O vacancy complexed with NH near the HfO$_{2}$-Si(001) interface, a-HfO$_{2}$ region, 0.3 Å from interface 1 (top face of Si(001) facing HfO$_{2}$) / DFT (r2SCAN) (remark: one site in one model; the defect moves or rebonds away from this site; a nearby site is lower; not checked against measurements) / BE relative to a free NH radical (positive = bound), charge state 0 initial and final: 6.19 eV / E$_{b}$ (>0 bound, free NH radical reference) at midgap E$_{F}$ of Si: 6.19 eV / energy released on binding a free NH radical, Fermi level at the conduction band minimum of Si: 6.19 eV
single oxygen vacancy with an added NH unit near the amorphous HfO$_{2}$/amorphous InGaZn$_{4}$O$_{7}$ heterointerface, distance from interface 1 into the amorphous InGaZn$_{4}$O$_{7}$: 0.6 Å / HISS (remark: one site in one model; a nearby site is lower; a lower state of another sort isn't counted; includes a wider rearrangement of the stack; a lower structure may be missing; the passivant doesn't stay bonded at the defect; an unsure charge correction; its depth differs with its charge; not checked against measurements) / E$_{bind}$(NH) (relative to the isolated radical, Fermi energy at the VBM of amorphous InGaZn$_{4}$O$_{7}$, positive if exothermic): 12.28 eV / energy gained on binding a free NH radical with the Fermi energy at midgap in amorphous InGaZn$_{4}$O$_{7}$: 5.49 eV
V_O+NH defect near the interface of orthorhombic-phase HfO$_{2}$(100) on amorphous SiO$_{2}$, in o-HfO$_{2}$, 0.3 Å away from interface 1 / hybrid DFT (HSE06) (remark: one site in one model; the passivant doesn't stay bonded at the defect; includes a wider rearrangement of the stack; its depth differs with its charge; not checked against measurements) / binding energy (positive if bound) relative to a free NH radical (Fermi level at the VBM of orthorhombic HfO2): 5.04 eV
an O vacancy with added NH near the interface of amorphous HfO2 on monolayer WS2, 1.1 Å into the amorphous HfO2 from interface 1 / r²SCAN+rVV10 (remark: one site in one model; the defect moves or rebonds away from this site; a lower structure may be missing; the passivant doesn't stay bonded at the defect; not checked against measurements) / BE relative to a free NH radical (positive = bound), charge state +2 initial and final: 2.52 eV / binding energy (positive if bound) relative to a free NH radical (Fermi level at the VBM of monolayer WS2): 2.52 eV